Computed values

At the r²SCAN level, the tantalum-carbon pair (TaHf–CO) in monoclinic hafnium dioxide in P21/c (q = +3, 3-fold coordinated O site, host O–Hf bond lengths 2.04–2.14 Å) (remark: such values missed their lab check, which had only other elements) shows an initial-state shift in Hf 4f core-electron binding energy (ΔCEBE) from its perfect-crystal value, for a single atom 3.1 Å from the defect center of 0.93 eV, an initial-state shift in Hf 4f core-electron binding energy (ΔCEBE) from its perfect-crystal value, for a single atom 3.2 Å from the defect center of 0.79 eV, an initial-state shift in Hf 4f core-electron binding energy (ΔCEBE) from its perfect-crystal value, for a single atom 3.3 Å from the defect center of 0.39 eV and an initial-state shift in Hf 4f core-electron binding energy (ΔCEBE) from its perfect-crystal value, for a single atom 4.2 Å from the defect center of 0.58 eV.
According to r²SCAN, P on Si's site next to Ti on Hf's site in HfSiO4 in I41/amd (charge +1) (remark: such values missed their lab check, which had only other elements) has an initial-state shift in Hf 4f core-electron binding energy (ΔCEBE) from its perfect-crystal value, for a single atom 4.6 Å from the defect center of 0.41 eV.